Simulation summary

r²SCAN ΔSCF predicts that a vacancy–Al defect pair (VO–AlTi) in tetragonal SrTiO$_3$ (charge +1, on the O site with 2 Ti at 1.96 Å and 4 Sr at 2.76 Å, atom: Al with 5 O at 1.78 to 1.90 Å, part of the defect) (remark: such values missed their lab check, which had only other elements) has a ΔE$_B$(Al 2p) relative to Al_Ti (q = -1) of 0.00 eV, an Al 2p initial-state CLS vs. Al_Ti (q = -1) of 0.00 eV and a final-state component of the Al 2p CLS (vs. Al_Ti with q = -1) of 0.00 eV.
ωB97M-V/SMD//B3LYP-D4 predicts that the third saddle point along the neutral hydrolysis path of the Si-Ge bond of SiF$_3$-Ge(GeH$_3$)$_3$ (cluster model for SiGe) in water (3 further explicit waters, in pure water, associative path; at this point: H transfer) has an IAO partial charge of the central Si of 2.13 e and a q$_{IAO}$(leaving Ge) of -0.33 e.
harmonic transition-state theory on optB88-vdW//rev-vdW-DF2 gives the reaction TaCl5* → TaCl4* + Cl* on Al-terminated Al3Ta(110) precovered with 17.2 H per nm² (1.4 nm² cell) (remark: the same calculation in rev-vdW-DF2 missed its lab check on clean surfaces' barriers; the surface itself rearranges; it may split as it lands; the search may have missed a lower arrangement of the layer; may include a further rebuilding of the surface; may be too fast, as any rise to the separated fragments isn't counted) a log10(k$_f$/s⁻¹) at 200 °C of 10.9, a log10(k$_f$/s⁻¹) at 300 °C of 11.1 and a log10(k$_f$/s⁻¹) at 400 °C of 11.2.
HSE06 hybrid DFT gives a C–Mg defect pair ($\mathrm{C_{i}}$–$\mathrm{Mg_{Si}}$) in 4H-SiC (P6$_3$mc) (on the quasi-cubic site of Si, net spin 1 μB at charge +1 and 0 μB at charge 0, in a metastable form at charge 0) (remark: it has rearranged away from the named sites; such values missed their lab check) an emission linewidth at 0 K for electron capture by the +1 charge state of 0.41 eV.
r2SCAN meta-GGA gives a vacancy–Hf defect pair (VO–HfLa) in hexagonal La$_2$O$_3$ (charge +1, on the O site with 6 La at 2.73 Å, atom: Hf with 5 O at 2.04 to 2.20 Å, part of the defect) (remark: leaves out electrons in basins with no nucleus) a QTAIM atomic charge of Hf in the ground state of 2.07 e.
r²SCAN molecular dynamics gives one impact of a neutral 15 eV Ar atom on WS$_2$ (monolayer) (incident along the normal, aimed at a point 0.1 Å from the highest W atom, on a line that passes 1.77 Å from S at the top and 1.80 Å from S at the top, slab at 0 K) (remark: not checked against measurements; one trajectory, not a mean) a number of ruptured substrate bonds in the final configuration of 0.00.
r2SCAN meta-GGA gives a Co substitutional on Zn (CoZn) in wurtzite ZnO (P6$_3$mc) (charge +1, 4 unpaired electrons) a minimum principal value of the onsite force-constant tensor Φ$_{ii}$ of the cobalt atom of 13.0 eV/Å², a middle eigenvalue of the on-site force-constant matrix of Co of 13.1 eV/Å² and an on-site spring constant k$_{max}$ of cobalt in the direction of greatest stiffness of 22.1 eV/Å².
DFT (PBEsol) predicts that the band of the antisymmetric C-H stretch of CH3 bonded to N (3 modes per cell) at the reacting site after the step SiMe3(NMe2) → SiMe3* + NMe2* on O/W(110) (2×1), 0.5 ML in threefold hollow sites (1.1 nm² cell) (remark: the product may have lower forms) has an average length of the stretching bonds of 1.106 Å.